1. triclinic Bi3Ba4SbO10 (P1, #1): HSE computed VBM–CBM gap 3.09 eV
2. Ruddlesden-Popper barium orthostannate (I4/mmm, #139): evGW0@r2SCAN computed VBM–CBM gap 4.90 eV
3. monoclinic K3Fr2Cl5 (C2/m, #12): DD-r2SCANH computed VBM–CBM gap 8.00 eV
4. MoCu (Pmmn): HSE computed VBM–CBM gap 0.00 eV
5. A15 Cr3Ge, -3% biaxial strain in the (001) plane: DFT-LDA computed VBM–CBM gap 0.00 eV [observed: unstrained Cr3Ge (A15, Pm-3n): band gap 0 eV (a metal, no gap)]
6. tetragonal In2CdSiN4 (I-42m, #121): GLLB-SC computed VBM–CBM gap 1.28 eV
7. Sc2GaAlN4 (P2/m), +2% uniaxial strain along [100], other dimensions held: HSE computed VBM–CBM gap 2.32 eV
8. orthorhombic ordered Sn0.5Ge0.2Si0.3 (Imm2, #44): SCAN computed VBM–CBM gap 0.00 eV